Simulation summary

crystal, system, theory, remark, result
O vacancy with added F near the interface of monoclinic HfO₂(001) on amorphous SiO₂, d = 0.8 Å from interface 2 into m-HfO₂, HISS, one site in one model; a lower state of another sort isn't counted; not checked against measurements, "passivation reaction energy (negative if exothermic) exchanging atoms with F2 molecules (Fermi level at mid-gap of monoclinic HfO2) -5.71 eV; passivation reaction energy (negative if exothermic) from HF, releasing 1/2 H2 (Fermi level at mid-gap of monoclinic HfO2) -2.67 eV"
V_O with added F near the a-HfO₂/a-Al₂O₃ interface, "a-Al₂O₃ side of interface 1, d = 1.9 Å", r²SCAN, one site in one model; a lower structure may be missing; not checked against measurements, "passivation reaction energy (negative if exothermic) exchanging atoms with F2 molecules (Fermi level at mid-gap of amorphous HfO2) -5.32 eV; passivation reaction energy (negative if exothermic) from HF, releasing 1/2 H2 (Fermi level at mid-gap of amorphous HfO2) -2.51 eV"